Simulation summary

gaseous SeHMe⁺, doublet, cation of: hydrido(methyl)selenium
functional: ωB97X-D3(BJ)
Hirshfeld atomic charge of Se: 0.62 e
q_Hirshfeld(terminal H on central Se): 0.13 e
Hirshfeld partial charge on the methyl (Me) ligand: 0.26 e
integrated spin density on the Se atom (Hirshfeld partitioning): 0.89
unpaired spin population on the terminal H of the central Se from Hirshfeld analysis: 0.02
Hirshfeld spin population on CH₃: 0.09

gaseous SeCl⁻, singlet, anion of: selenium monochloride
functional: ωB97X-D3(BJ)
Hirshfeld atomic charge of Se: -0.66 e
Hirshfeld atomic charge of Cl: -0.34 e

gaseous SeOF, name: fluorooxoselenium
functional: ωB97X-D3(BJ)
Hirshfeld atomic charge of Se: 0.46 e
Hirshfeld atomic charge of O: -0.28 e
Hirshfeld atomic charge of F: -0.18 e
integrated spin density on the Se atom (Hirshfeld partitioning): 0.57
integrated spin density on the O atom (Hirshfeld partitioning): 0.39
integrated spin density on the F atom (Hirshfeld partitioning): 0.05

gaseous SeCl(OMe)⁻, doublet, anion of: chloro(methoxo)selenium
functional: ωB97X-D3(BJ)
Hirshfeld atomic charge of Se: -0.07 e
Hirshfeld atomic charge of Cl: -0.62 e
Hirshfeld fragment charge of CH3O: -0.30 e
integrated spin density on the Se atom (Hirshfeld partitioning): 0.77
integrated spin density on the Cl atom (Hirshfeld partitioning): 0.08
Hirshfeld spin population on the methoxy ligand: 0.15

gaseous SeO2Br2⁺, doublet, cation of: dibromodioxoselenium
functional: ωB97X-D3(BJ)
remark: the ion is at best metastable
Hirshfeld atomic charge of Se: 0.66 e
least positive Hirshfeld partial charge among the oxygen atoms: -0.20 e
most positive Hirshfeld charge on a single O atom: -0.02 e
least positive Hirshfeld partial charge among the bromine atoms: 0.26 e
most positive Hirshfeld charge on a single Br atom: 0.29 e
integrated spin density on the Se atom (Hirshfeld partitioning): 0.02

gaseous SeCl(NMe2)⁻, doublet, in loosely held pieces, anion of: chloro(dimethylamido)selenium
functional: ωB97X-D3(BJ)
Hirshfeld atomic charge of Se: -0.17 e
Hirshfeld atomic charge of Cl: -0.79 e
integrated spin density on the Se atom (Hirshfeld partitioning): 0.54
integrated spin density on the Cl atom (Hirshfeld partitioning): 0.00

gaseous SeCl(NHMe)⁺, doublet, cation of: chloro(methylamido)selenium
functional: ωB97X-D3(BJ)
Hirshfeld atomic charge of Se: 0.54 e
Hirshfeld atomic charge of Cl: 0.12 e
Hirshfeld charge on the methylamido ligand: 0.35 e
integrated spin density on the Se atom (Hirshfeld partitioning): 0.48
integrated spin density on the Cl atom (Hirshfeld partitioning): 0.08
Hirshfeld spin population on the methylamido ligand: 0.44

gaseous SeF6, name: selenium hexafluoride
functional: ωB97X-D3(BJ)
Hirshfeld atomic charge of Se: 0.75 e
Hirshfeld charge on each F atom: -0.12 e

gaseous SeHPh, name: hydrido(phenyl)selenium
functional: ωB97X-D3(BJ)
Hirshfeld atomic charge of Se: -0.01 e
q_Hirshfeld(terminal H on central Se): 0.04 e
Hirshfeld charge on the phenyl ligand: -0.03 e

gaseous SeCl(NH2), name: amidochloroselenium
functional: ωB97X-D3(BJ)
Hirshfeld atomic charge of Se: 0.15 e
Hirshfeld atomic charge of Cl: -0.17 e
Hirshfeld group charge q(NH2) of the amido ligand: 0.02 e

gaseous SeH(SH), name: hydrido(sulfanyl)selenium
functional: ωB97X-D3(BJ)
Hirshfeld atomic charge of Se: -0.02 e
q_Hirshfeld(terminal H on central Se): 0.04 e
hydrosulphide ligand charge (Hirshfeld): -0.03 e